At the ωB97X-D3(BJ) level, the product complex of the gas-phase protolysis Si(NH2)3(OCH3) + NH3 → Si(NH2)4 + CH3OH (singlet) shows a Si-O distance (bond that the reaction breaks) of 3.56 Å, a Si-O Mayer bond order (bond that the reaction breaks) of 0.02, a H-N distance (bond that the reaction breaks) of 1.97 Å, a H-N Mayer bond order (bond that the reaction breaks) of 0.07, a Si-N distance (bond that the reaction forms) of 1.74 Å and a Si-N Mayer bond order (bond that the reaction forms) of 1.08.
According to r²SCAN+rVV10, W_4 adsorbed on C54-phase TiSi2(001), clean surface (lowest-energy structure found, unreacted with the surface) (remark: this method missed its lab check; rests on an intact structure that is metastable against reacting with the surface; the thin slab distorts; the surface is metastable, as it has a lower form) has a binding energy per atom against isolated adatoms (positive if bound) of 1.38 eV, an energy to detach one atom as an isolated adatom of 2.31 eV, an energy per atom relative to the bulk metal of 1.89 eV, a binding energy per atom against free atoms (positive if bound) of 6.46 eV and an energy to split into adsorbed clusters of 2 and 2 atoms of 2.83 eV.
At the ωB97M-V//ωB97X-D3(BJ) level, the gas-phase abstraction pathway from VOCl3 + CH3 to VOCl2 + CH3Cl shows a Eckart tunneling factor at the highest transition state (100 °C) of 1.2, a Eckart tunneling factor at the highest transition state (200 °C) of 1.1, a Eckart tunneling factor at the highest transition state (300 °C) of 1.1 and a Eckart tunneling factor at the highest transition state (400 °C) of 1.1.
At the LAK on r²SCAN geometries level, an O atom (of a hydroxyl; neighbours In at 2.12 Å (which has 5 O), In at 2.25 Å (6 O), In at 2.44 Å (6 O); H at 1.042 Å; 1.04 Å from the defect) at interstitial H (charge +1; as a hydroxyl; nearest metals In at 2.6 Å, In at 2.6 Å, In at 2.7 Å, In at 2.7 Å and In at 2.8 Å) in amorphous In-Ga-Zn oxide (In:Ga:Zn = 5:1:3) (remark: such values missed their lab check; a learned potential made the glass) shows a quadrupole coupling C_Q of ¹⁷O of 3.51 MHz and a field-gradient asymmetry η of 0.54.